Computed values

AlInAs2(112) (P-4m2) [zincblende (110)] grown on Bi12GeO20(110) (I23) / r²SCAN+rVV10 with HSE06 band edges (remark: this method missed its lab check) / conduction band discontinuity ΔEc (positive if higher in the film): 0.39 eV
BaH2(011) (Pnma) grown on Ba3As2O8(01-15) (R-3m) / r²SCAN+rVV10 with HSE06 band edges (remark: this method missed its lab check) / conduction band discontinuity ΔEc (positive if higher in the film): -0.01 eV
NaYS2(0001) (R-3m) grown on CaMg2Bi2(0001) (P-3m1) / r²SCAN+rVV10 with HSE06 band edges (remark: this method missed its lab check) / conduction band discontinuity ΔEc (positive if higher in the film): -0.13 eV
BiOF(001) (P4/nmm) grown on TmNiSb(110) (F-43m) / r²SCAN+rVV10 with HSE06 band edges (remark: 4f levels left out; this method missed its lab check) / conduction band discontinuity ΔEc (positive if higher in the film): 0.65 eV
ZnTiO3(0001) (R-3) grown on TlI(010) (Cmcm) / r²SCAN+rVV10 with HSE06 band edges / conduction band discontinuity ΔEc (positive if higher in the film): 0.61 eV
PbCl2(100) (Pnma) grown on BaSe(100) (Fm-3m) / r²SCAN+rVV10 with HSE06 band edges (remark: this method missed its lab check) / conduction band discontinuity ΔEc (positive if higher in the film): 0.57 eV
PbSe(100) (Fm-3m) grown on PtS2(0001) (P-3m1) / r²SCAN+rVV10 with HSE06 band edges (remark: this method missed its lab check) / conduction band discontinuity ΔEc (positive if higher in the film): -0.15 eV
Pb2ZrTiO6(100) (I4mm) [perovskite (110)] grown on YScO3(001) (Pnma) / r²SCAN+rVV10 with HSE06 band edges (remark: this method missed its lab check) / conduction band discontinuity ΔEc (positive if higher in the film): -2.59 eV
ZrO2(001) (P42/nmc) grown on BiOI(001) (P4/nmm) / r²SCAN+rVV10 with HSE06 band edges (remark: this method missed its lab check) / conduction band discontinuity ΔEc (positive if higher in the film): 1.89 eV
P42/nmc HfO2(001) on Pna21 BiInO3(110) / r²SCAN+rVV10 with HSE06 band edges (remark: this method missed its lab check) / conduction band discontinuity ΔEc (positive if higher in the film): 1.81 eV
PdSe2(001) (Pbca) grown on Xe(110) (Fm-3m) / r²SCAN+rVV10 with HSE06 band edges / conduction band discontinuity ΔEc (positive if higher in the film): -3.43 eV
Si2CN4(100) (Aea2) grown on C(110) (Fd-3m) / r²SCAN+rVV10 with HSE06 band edges (remark: this method missed its lab check) / conduction band discontinuity ΔEc (positive if higher in the film): -0.93 eV